When adsorbed CF on Rh(100) is calculated with rev-vdW-DF2, the shortest bond from adsorbate C to surface Rh is 2.11 Å and the C-F bond length within the adsorbate is 1.36 Å.